Simulation summary

DFT (LDA) run on InGa₄BP₆ (P1), neutral vacancy on the phosphorus sublattice (site 4 of 6), supercell of 24 atoms (remark: doubtful) finished: net spin moment of the cell = 0.000 μB, largest spin moment on one atom = 0.000 μB
DFT-HSE06 run on Pd₆ZnIn₅ (010) (C2/m), 13.7 Å thick layer (remark: doubtful: the k-mesh, or the interpolation on it, may be too coarse) finished: density of states within about 0.2 eV of the Fermi level = 0.332 states/eV per atom
DFT (LDA) run on WRuNi₂ (100) (I4̄m2), 7.4 Å thick layer finished: density of states within about 0.2 eV of the Fermi level = 1.124 states/eV per atom
DFT-PBEsol run on CdHgS₂ (101̄0) (R3̄m), 5.9 Å thick layer finished: ionization potential = 4.39 eV